DFT results

Y2ScAg3S6 (space group P31m) / SCAN+rVV10 / hole mass (harmonic mean over directions) 0.855 m_e / energy of mixing from YAgS2 and ScAgS2 in the P3m1 structure 7.333 meV/atom
NaTeAsO5 (space group P-1) / r2SCAN (remark: doubtful) / hole mass (harmonic mean over directions) 1.869 m_e
MgPb7S8 (space group C2/m) / r2SCAN / hole mass (harmonic mean over directions) 0.290 m_e
AlIn2Se3 (space group P1) / r2SCAN+D3(BJ) / hole mass (harmonic mean over directions) 0.326 m_e
Hf3ZrTi2S4Se8 (space group P1) / r2SCAN (remark: doubtful: the cell may not be fully relaxed) / hole mass (harmonic mean over directions) 0.543 m_e
HfMo2O8 (space group P-3m1), sheet, 2 layers / LDA / hole mass (harmonic mean over directions) 3.106 m_e
HfTiSnS6 (space group P1) / rev-vdW-DF2 (remark: doubtful) / hole mass (harmonic mean over directions) 0.868 m_e
CdBr2 (space group R-3m) / rVV10 (remark: doubtful) / hole mass (harmonic mean over directions) 2.874 m_e
Sc2Ag2CrW3O16 (space group P-4m2) / PBEsol / hole mass (harmonic mean over directions) 1.932 m_e
ordered Sn0.375Ge0.625Se (space group Cm) / LDA / hole mass (harmonic mean over directions) 0.437 m_e
Ba8SbAs3H4 (space group I4mm) / mBEEF / hole mass (harmonic mean over directions) 0.486 m_e
Li12TaBi3O16 (space group R3m) / r2SCAN (remark: doubtful) / hole mass (harmonic mean over directions) 2.757 m_e